Calculated properties

isolated neutral Lu–Hf atom pair, ΔE = E_pair − ΣE_atom, lowest electronic state identified by scalar-relativistic Hartree-Fock (remark: not checked against measurements) → pair interaction energy at an interatomic distance of 0.4 Å 9718.3 eV, pair interaction energy at an interatomic distance of 0.45 Å 6726.8 eV, pair interaction energy at an interatomic distance of 0.5 Å 4772.3 eV, pair interaction energy at an interatomic distance of 0.6 Å 2443.3 eV, pair interaction energy at an interatomic distance of 0.7 Å 1307.5 eV, pair interaction energy at an interatomic distance of 0.8 Å 738.2 eV
isolated neutral Sb–Te atom pair, ΔE = E_pair − ΣE_atom, lowest electronic state identified by scalar-relativistic CCSD(T) (remark: not checked against measurements) → pair interaction energy at an interatomic distance of 1.5 Å 39.33 eV, pair interaction energy at an interatomic distance of 1.6 Å 26.02 eV, pair interaction energy at an interatomic distance of 1.8 Å 10.15 eV, pair interaction energy at an interatomic distance of 2 Å 2.457 eV, pair interaction energy at an interatomic distance of 2.2 Å -0.999 eV, pair interaction energy at an interatomic distance of 2.4 Å -2.273 eV
isolated neutral N–Ba atom pair, ΔE = E_pair − ΣE_atom, lowest electronic state identified by scalar-relativistic Hartree-Fock (remark: not checked against measurements) → pair interaction energy at an interatomic distance of 1.1 Å 42.87 eV, pair interaction energy at an interatomic distance of 1.2 Å 25.88 eV, pair interaction energy at an interatomic distance of 1.3 Å 15.56 eV, pair interaction energy at an interatomic distance of 1.4 Å 9.405 eV, pair interaction energy at an interatomic distance of 1.5 Å 5.747 eV, pair interaction energy at an interatomic distance of 1.6 Å 3.531 eV
isolated neutral Br–Pt atom pair, ΔE = E_pair − ΣE_atom, lowest electronic state identified by scalar-relativistic ωB97M-V (remark: not checked against measurements; lacks spin-orbit coupling, which matters here) → pair interaction energy at an interatomic distance of 1.1 Å 136.6 eV, pair interaction energy at an interatomic distance of 1.2 Å 84.70 eV, pair interaction energy at an interatomic distance of 1.3 Å 52.34 eV, pair interaction energy at an interatomic distance of 1.4 Å 31.81 eV, pair interaction energy at an interatomic distance of 1.5 Å 18.64 eV, pair interaction energy at an interatomic distance of 1.6 Å 10.17 eV